crystal	symmetry	method	remark	result
Li₃Cu₃PAs	P3m1, no. 156	MACE-MPA-0 (machine-learned potential)	-	average volume per atom 14.1 Å3/atom
AlBAs₂	C2/m, no. 12	PET-OMAD-S (machine-learned potential)	doubtful: it includes the strain energy of another functional's geometry	formation energy 0.03 eV atom⁻¹
CoNi₃Ge₂Si₂	Pm, no. 6	MACE-MPA-0 (machine-learned potential)	-	K_0 156 GPa
Cd2SnGeO6	R3	AM05	-	average volume per atom 11.7 Å3/atom